First-principles data

compound & system & theory & remark & (+1/0) charge transition level above the VBM of amorphous ZrO$_2$ [eV] \\
\hline
oxygen vacancy near the a-ZrO$_2$/a-Al$_2$O$_3$ interface & 0.6 Å into the amorphous ZrO2 from interface 2, at a site bonded to 1 Al + 3 Zr & TASK & one site in one model; a metastable level in HSE06; the same calculation in HSE06 missed its lab check & 3.15 \\